crystal, case, theory, remark, result
Ta_4 on bare β-Mo₂N-type tetragonal W₂N(001), no chemical reaction with the support, DFT-PBEsol, "the same calculation in r2SCAN+rVV10 missed its lab check; rests on an intact structure that is metastable against reacting with the surface; the surface is metastable, as it has a lower form", energy of the heaped or upright form less the flat-lying form 2.83 eV
"e + SeBr₂ → Br + SeBr+ + 2e (dissociative ionization, gas phase)", -, B2GP-PLYP-D3(BJ)//ωB97X-D3(BJ), not checked against measurements, "Eth (thermochemical, 0 K) 11.00 eV"
a-InGaO (In:Ga = 1:2), "O atom (neighbours Ga at 1.86 Å (which has 3 O), Ga at 1.89 Å (4 O), In at 2.20 Å (6 O); 3.07 Å from the defect) at an O vacancy (charge +1; the missing O was bonded to 4 Ga; nearest metals Ga at 1.9 Å, Ga at 2.3 Å, Ga at 2.3 Å, Ga at 2.4 Å and Ga at 3.2 Å)", DFT-r2SCAN, a learned potential made the glass; this form is never the stable one in HSE06, Ns↑ − Ns↓ in the atom's PAW sphere 0.004 electrons; p-projected spin density integrated over the atomic PAW sphere 0.061 electrons
wurtzite AlN co-doped with Ga (12.5% of cation sites) and Y (12.5% of cation sites), "fully relaxed Al₃₆Ga₆Y₆N₄₈ supercell, one special quasi-random structure", DFT (LDA), -, "static dielectric constant in the c-plane, strain-clamped 9.40; static dielectric tensor component ε33 at fixed strain 11.27"